DFT results

## CdLiAgSiS4 (I-4)
HSE06 results
median energy of the optical transitions: 7.675 eV

## Ag2AlBS4 (C2)
HSE06+BSE results
median energy of the optical transitions: 6.040 eV

## mercury sulfide (Pmn2_1)
PBEsol results
median energy of the optical transitions: 3.336 eV

## Zn4S3Te (Cm)
r2SCAN results
median energy of the optical transitions: 6.080 eV

## WMoZrO8 (Cm)
HSEsol results
median energy of the optical transitions: 7.940 eV

## AgH4WNS4 (I-4)
TASK results
median energy of the optical transitions: 5.590 eV

## IrAsTe (P2_13)
HSE06 results
median energy of the optical transitions: 4.616 eV

## Sr2Te3Se3 (Cm)
B3LYP results
median energy of the optical transitions: 4.174 eV